Computed values

G0W0@ωB97X-D3(BJ)//ωB97X-D3(BJ) predicts that gaseous TaCl5 (name: tantalum pentachloride) (remark: not checked against measurements) has an IE of occupied level 7, numbered from the top with degenerate levels merged of 15.1 eV, an IE of occupied level 8, numbered from the top with degenerate levels merged of 24.9 eV, an IE of occupied level 9, numbered from the top with degenerate levels merged of 25.4 eV and an IE of occupied level 10, numbered from the top with degenerate levels merged of 26.0 eV.
LAK on r2SCAN geometries gives a Zn atom (bonded to 4 O; 3.16 Å from the defect) at two interstitial H from a split H2 (charge 0; as one H on metal and a hydroxyl; the metals nearest to either H are Zn at 1.6 Å, Zn at 2.4 Å, Zn at 2.4 Å, Zn at 2.5 Å and In at 2.6 Å) in amorphous InZnO_x (In/Zn = 1/2) (remark: such values missed their lab check; a learned potential made the glass) a ⁶⁷Zn quadrupolar coupling constant C_Q of -17.5 MHz.
HSE06 hybrid DFT predicts that a substitutional platinum impurity at the zinc site in zinc selenide ZnSe (remark: a charge may not be stable) has a lowest stable defect charge state of -2 e.
transition-state theory on rev-vdW-DF2//r2SCAN+rVV10 predicts that the etch step (*N)2SiF2 + HCl(g) → (*N)SiClF2 + *NH (HCl breaking the Si-N back bond; once the site has reacted with 1 HF; the site also has a dative bond to *NH2) on β-phase Si3N4(0001) with mixed surface termination, 6.0 NH2 plus 6.0 NH per nm² (1.50 nm² cell) (remark: r2SCAN+rVV10 missed its lab check on barriers; a higher saddle may lie on the way; a lower path may exist) has a log10 of the rate per vacant site in s⁻¹ for barrier crossing from the gas phase, 1 Torr and 250 °C of -17.4, a log10 of the rate per vacant site in s⁻¹ for barrier crossing from the gas phase, 1 Torr and 600 °C of -9.6, a log10 of the first-order rate constant in s⁻¹ for reaction of the adsorbed reactant at 25 °C of -35.8, a log10 of the first-order rate constant in s⁻¹ for reaction of the adsorbed reactant at 250 °C of -15.1 and a log10 of the first-order rate constant in s⁻¹ for reaction of the adsorbed reactant at 600 °C of -4.0.
LDA on r2SCAN+rVV10 geometries predicts that an unsupported 8-cation-layer (011) slab cleaved from ferroelectric o-HfO2 (Pca21) (polar axis c, with 1 HCl taken up on each face per 37 Å² cell) (remark: not checked against measurements; includes the effect of the field from its faces' net charge; the bare film is only metastable; it may have no barrier to the lower form; only metastable) has a ΔE_ads per HCl vs. the bare slab (exothermic if negative) of -2.526 eV.
RPBE//r2SCAN+rVV10 gives Au(100) slab, initially bare, with Cl surface coverage of 3.0 atoms per square nanometre (1.34 nm² cell) (remark: r2SCAN+rVV10 missed its lab check on level shifts) a work function Φ of 5.56 eV and a work-function difference, modified minus unmodified surface of 0.71 eV.
r2SCAN+rVV10 gives the reaction Al-O + HF → Al-F + H-O of one molecule with one Al-O bond in amorphous LaAlO3 (at one 1.76 Å bond picked for a low product, with the attacked Al bonded to 4 O, and the leaving O to 2 Al and 1 La at angles of 95° and 121° to the bond) (remark: this method missed its lab check on reaction energies; a learned potential made the glass; other bonds change too; the search is unsure in glasses with a metal; the molecule falls apart with no barrier; the attacked bond doesn't fully break) a ΔG of reaction at 25 °C, 1 bar per gas of -1.65 eV, a ΔG of reaction at 400 °C, 1 bar per gas of -1.07 eV and a ΔG of reaction at 900 °C, 1 bar per gas of -0.31 eV.
RPBE//rev-vdW-DF2 predicts that the reaction Al(N(CH3)2)* + H* → Al* + HN(CH3)2* on Al/Ru-terminated RuAl(110) (remark: the saddle is only one stage's, and another may be higher; DFT didn't follow the whole path) has an E_act vs. separately adsorbed reactants of 1.62 eV.